Calculated properties

With r²SCAN, we obtain for SrNiAl₉ (space group P6₃/mmc) a σ_abs/V for a small spherical nanoparticle in water at λ = 400–700 nm of 7.8 μm²/μm³ and a σ_abs/V for a small spherical nanoparticle in water at λ = 700–1350 nm of 3.0 μm²/μm³. With r²SCAN, we obtain for PdPt₁₅Cu₄ (space group P4/mmm) a σ_abs/V for a small spherical nanoparticle in water at λ = 400–700 nm of 13 μm²/μm³ and a σ_abs/V for a small spherical nanoparticle in water at λ = 700–1350 nm of 2.2 μm²/μm³. Calculations on LaPd₂Ge₂ (space group P4/nmm) with r²SCAN yield a σ_abs/V for a small spherical nanoparticle in water at λ = 400–700 nm of 25 μm²/μm³ and a σ_abs/V for a small spherical nanoparticle in water at λ = 700–1350 nm of 6.4 μm²/μm³. With r²SCAN, we obtain for Pd₆Cu₅Ag (space group Cmmm) a σ_abs/V for a small spherical nanoparticle in water at λ = 400–700 nm of 21 μm²/μm³ and a σ_abs/V for a small spherical nanoparticle in water at λ = 700–1350 nm of 4.9 μm²/μm³. With r²SCAN, we obtain for SrPt₃ (space group R3̄m) a σ_abs/V for a small spherical nanoparticle in water at λ = 400–700 nm of 18 μm²/μm³ and a σ_abs/V for a small spherical nanoparticle in water at λ = 700–1350 nm of 4.0 μm²/μm³. Calculations on Hf₂GaAl₆ (space group C2/m) with r²SCAN yield a σ_abs/V for a small spherical nanoparticle in water at λ = 400–700 nm of 9.5 μm²/μm³ and a σ_abs/V for a small spherical nanoparticle in water at λ = 700–1350 nm of 3.5 μm²/μm³. With r²SCAN, we obtain for NiPt2Cu (space group P4/mmm) a σ_abs/V for a small spherical nanoparticle in water at λ = 400–700 nm of 15 μm²/μm³ and a σ_abs/V for a small spherical nanoparticle in water at λ = 700–1350 nm of 3.3 μm²/μm³. Calculations on filled beta-manganese Mo₃Co₂N with r²SCAN yield a σ_abs/V for a small spherical nanoparticle in water at λ = 400–700 nm of 9.1 μm²/μm³ and a σ_abs/V for a small spherical nanoparticle in water at λ = 700–1350 nm of 3.0 μm²/μm³.